When P63/mmc GaSe(0001) on P4/nmm BiOBr(001) is calculated with r2SCAN+rVV10 with HSE06 band edges, the E$_v$(GaSe) - E$_v$(BiOBr) is 2.26 eV and the E$_c$(GaSe) - E$_c$(BiOBr) is 1.26 eV. We ran r2SCAN+rVV10 with HSE06 band edges on cubic Li$_2$O (111) deposited on rhombohedral Ba$_3$V$_2$O$_8$ (0001) and found that its E$_v$(Li$_2$O) - E$_v$(Ba$_3$V$_2$O$_8$) is 1.72 eV and its E$_c$(Li$_2$O) - E$_c$(Ba$_3$V$_2$O$_8$) is 3.04 eV. We ran r2SCAN+rVV10 with HSE06 band edges on cubic CaF$_2$ (110) deposited on cubic TmNiSb (110) (remark: 4f levels left out) and found that its E$_v$(CaF$_2$) - E$_v$(TmNiSb) is -7.58 eV and its E$_c$(CaF$_2$) - E$_c$(TmNiSb) is 1.53 eV. We ran r2SCAN+rVV10 with HSE06 band edges on cubic BP (110) deposited on cubic Si (110), fit 2 and found that its E$_v$(BP) - E$_v$(Si) is -0.586 eV and its E$_c$(BP) - E$_c$(Si) is 0.249 eV.